With r2SCAN, we obtain for CuAl in P6/mmm (on the lattice of NiAl) a lowest optical phonon at the zone centre (negative if imaginary) of 60.09 cm⁻¹.
Calculations on TaMoAu2 in Pmmm with MS1 (remark: doubtful: it includes the strain energy of another functional's geometry) yield a formation energy of 0.00 eV per atom.
Calculations on K2CrH5 in P4/mmm, No. 123 with r2SCAN yield a largest spin moment on one atom of 3.081 μB.
Calculations on CsClF6 in R-3m, No. 166 (+2% uniaxial strain along [11-20], other dimensions held) with r2SCAN yield a lowest optical phonon at the zone centre (negative if imaginary) of 39.55 cm⁻¹, a mean electronic relative permittivity of 2.289 and a long-wavelength refractive index (mean over directions) of 1.513.